First-principles data

* ZrSn2S2Se4 (space group P3m1): vdW-DF hole mass (harmonic mean over directions) 0.706 m_e
* Mg₂Zn₃SeTe₄ (space group R3m, no. 160): r2SCAN hole mass (harmonic mean over directions) 0.322 m_e
* Cd₃Zn₃SeTe₅ (space group P3m1, no. 156): MGGAC hole mass (harmonic mean over directions) 0.418 m_e
* Al₃PAsSb (space group Imm2, no. 44): MS0 hole mass (harmonic mean over directions) 0.291 m_e
* TlCdInI₆ (space group P312, no. 149): PBEsol hole mass (harmonic mean over directions) 0.672 m_e, shear modulus (Hill average) 5.70 GPa, Young's modulus (Hill average) 15.29 GPa, elastic constant C11 30.85 GPa, elastic constant C12 16.59 GPa, elastic constant C13 11.60 GPa
* Sr3GeO (space group Imma): OFR2 hole mass (harmonic mean over directions) 0.127 m_e
* Mg2Zn4S5Te (space group P3): SOGGA hole mass (harmonic mean over directions) 0.426 m_e
* CaCdZn2Se4 (space group Pmm2): TASK hole mass (harmonic mean over directions) 0.871 m_e
* KBiSTe (space group R3m, no. 160): PBEsol (remark: doubtful) hole mass (harmonic mean over directions) 0.340 m_e
* Y₂InSbTe₆ (space group Cm, no. 8): r2SCAN hole mass (harmonic mean over directions) 0.387 m_e
* Ag₂ZnSiTe₄ (space group I4̄, no. 82): r2SCAN+D4 hole mass (harmonic mean over directions) 0.240 m_e
* BAl2P2As (space group I-4m2): PBEsol hole mass (harmonic mean over directions) 0.286 m_e, shear modulus (Hill average) 53.58 GPa, Young's modulus (Hill average) 135.9 GPa, elastic constant C11 176.8 GPa, elastic constant C12 36.23 GPa
* Ba₂AuAs (space group R3̄m, no. 166): SCAN+rVV10 (remark: doubtful) hole mass (harmonic mean over directions) 0.876 m_e
* Hf₂PtS₃Se₃ (space group P3m1, no. 156): r2SCAN+rVV10 hole mass (harmonic mean over directions) 0.274 m_e, shear modulus (Hill average) 29.60 GPa, Young's modulus (Hill average) 71.68 GPa, elastic constant C11 156.1 GPa, elastic constant C12 34.14 GPa
* Mg6ZnS2Se5 (space group R3m): r2SCAN hole mass (harmonic mean over directions) 0.549 m_e
* Pb4MgS3Se2 (space group I4mm): r2SCAN hole mass (harmonic mean over directions) 0.287 m_e
* SbAlSe₃ (space group R3m, no. 160): rVV10 hole mass (harmonic mean over directions) 0.293 m_e, shear modulus (Hill average) 12.90 GPa, Young's modulus (Hill average) 34.84 GPa, elastic constant C11 74.41 GPa, elastic constant C12 46.83 GPa
* Na₂ScO₆Br (space group R3̄, no. 148): rVV10 hole mass (harmonic mean over directions) 4.448 m_e, shear modulus (Hill average) 67.40 GPa, Young's modulus (Hill average) 169.1 GPa, elastic constant C11 219.2 GPa, elastic constant C12 68.39 GPa
* Cu2InBSe4 (space group I-4): TASK hole mass (harmonic mean over directions) 0.386 m_e
* NaBiSn₂O₆ (space group R3, no. 146): MGGAC hole mass (harmonic mean over directions) 1.726 m_e
* CsBaSbBr6 (space group P312): PBEsol (remark: doubtful) hole mass (harmonic mean over directions) 3.031 m_e
* BaZnOPo (space group P6₃mc, no. 186): r2SCAN+rVV10 hole mass (harmonic mean over directions) 0.247 m_e
* ScGa₄AlAs₆ (space group P3m1, no. 156): r2SCAN+rVV10+SOC hole mass (harmonic mean over directions) 0.222 m_e
* Zn₆S₃Te₂Se (space group C2, no. 5): LDA hole mass (harmonic mean over directions) 0.247 m_e
* Na6OTe2 (space group P-3m1): r2SCAN (remark: doubtful) hole mass (harmonic mean over directions) 1.069 m_e
* KNa2Au3Sb2 (space group R-3m): N12-SX (remark: doubtful: the gap is so narrow that the bands may be inverted) hole mass (harmonic mean over directions) 0.141 m_e
* Ba₂La₄S₅O₃ (space group Cm, no. 8): r2SCAN hole mass (harmonic mean over directions) 1.517 m_e, highest zone-centre vibration of the computed cell 408.4 cm⁻¹
* Mg4Al3GaAs4O4 (space group P1): optPBE-vdW hole mass (harmonic mean over directions) 1.245 m_e, energy of mixing from MgGaAsO and MgAlAsO in the Pca21 structure 0.449 meV/atom
* GdLiO₂ (space group R3̄m, no. 166): HSE06 hole mass (harmonic mean over directions) 1.150 m_e, largest spin moment on one atom 6.938 μB
* MgSnF₆ (space group C2/m, no. 12): PBEsol (remark: doubtful) hole mass (harmonic mean over directions) 3.514 m_e
* HfGeO₄ (space group Pmn2₁, no. 31): r2SCAN hole mass (harmonic mean over directions) 1.796 m_e
* Ba₂AuO₂F (space group R3̄m, no. 166): r2SCAN (remark: doubtful) hole mass (harmonic mean over directions) 4.040 m_e